compound & theory & remark & result \\
\hline
BaCu4S3(011)/LaOF(100) & r2SCAN+rVV10 & - & separation work 0.873 J/m2; shortest interatomic distance across the interface 1.94 Å; dipole-induced potential shift at the interface 2.05 eV \\
Hf(10-10)/ZrN(100) & r2SCAN+rVV10 & - & separation work 3.10 J/m2; shortest interatomic distance across the interface 2.30 Å; contact potential 1.79 eV \\
MgTi2O5(001)/KCl(110) heterojunction & r2SCAN+rVV10 with HSE06 band edges & - & VBO (MgTi2O5 relative to KCl) 0.205 eV; CBO (MgTi2O5 relative to KCl) -1.94 eV \\
Xe(100)/GaAs(100) heterojunction, fit 2 & r2SCAN+rVV10 with HSE06 band edges & - & VBO (Xe relative to GaAs) -3.37 eV; CBO (Xe relative to GaAs) 2.29 eV \\
Pd(001) bonded to CaSnO3(001) & r2SCAN+rVV10 with HSE06 band edges & - & n-type Schottky barrier 1.18 eV \\
Ba4As2O(001)/WO3(001) & r2SCAN+rVV10 & - & separation work 1.24 J/m2; shortest interatomic distance across the interface 2.71 Å; dipole-induced potential shift at the interface -2.74 eV \\
MoGe2(001)/cubic TaN(100) & r2SCAN+rVV10 & - & separation work 2.59 J/m2; shortest interatomic distance across the interface 2.20 Å; contact potential 1.18 eV \\
Rh(111)/BaSiO3(001) & r2SCAN+rVV10 & this method failed a lab check: work of separation & separation work 1.01 J/m2 \\